Calculated properties

Ta5Mo2Re (space group P4/mmm) was studied in GGA-PBE, where its net moment equals 0.00 μB per atom.
Within r²SCAN, Cs4Pb3F10 (space group Pc) is found to have a net moment of 0.00 μB per atom.
MoAl5 intermetallic (space group R-3c) was studied in r²SCAN, where its net moment equals 0.00 μB per atom.
Within r²SCAN, MgBe2B2C (space group I4/mmm) is found to have a net moment of 0.00 μB per atom.
AgAuF4 (space group P4/mbm) was studied in r2SCAN+rVV10, where its net moment equals 0.00 μB per atom.
Ra2Rh5B4 (radium rhodium boride) (space group Fmmm) was studied in r²SCAN, where its net moment equals 0.00 μB per atom.
Sc3GaS6 (space group Cmc21) was studied in GGA-PBEsol, where its net moment equals 0.00 μB per atom.
Within r2SCAN+D4, I-Cu2MoS4 is found to have a net moment of 0.00 μB per atom.
Within r²SCAN, Cs2PdHgH6 (cesium palladium mercury hydride) (space group I4/mmm) is found to have a net moment of 0.00 μB per atom.
NaBaLaI6 (sodium barium lanthanum iodide) (space group P3) was studied in r2SCAN+rVV10, where its net moment equals 0.00 μB per atom.
Within r²SCAN, ScNbO4 (space group C2) is found to have a net moment of 0.00 μB per atom.
Y2IrH2 (yttrium iridium hydride) (space group I4/mmm) was studied in r²SCAN (remark: the magnetic order is undecided), where its net moment equals 0.02 μB per atom.